DFT results

According to rev-vdW-DF2, Ru(CH3)Cp(CO)2 adsorbed on Ru(0001) precovered with 6.3 CH3 per nm² (1.59 nm² cell) (remark: this method missed its lab check on clean surfaces; the layer rearranges into a higher form than its reference, and a lower one may exist; the search may have missed a lower arrangement of the layer) has an adsorption energy (negative if bound) of -1.22 eV.

According to r²SCAN+rVV10, BCl3 on hydroxylated α-Al2O3(0001) (5.1 terminal OH, 5.1 bridging OH per nm²) (adsorbed as the whole molecule, 0.73 per square nanometre) (remark: not checked against measurements; at best metastable, as a reacted form is lower in r2SCAN+rVV10) has an adsorption energy (negative if bound) of -1.38 eV.